monoclinic LaBO₃, gap: HSE06 / the Bethe-Salpeter equation (on r²SCAN's bands) / BSE-calculated electron–hole binding energy of the lowest-lying spin-singlet exciton: 1.094 eV / energy separation from S_1 to the first bright excitonic state: 253 meV / total oscillator strength of the lowest bright exciton: 0.29 per nm³ / first bright exciton's oscillator strength in its most strongly absorbed polarisation: 0.9 per nm³ / ΔE_ST: 27.4 meV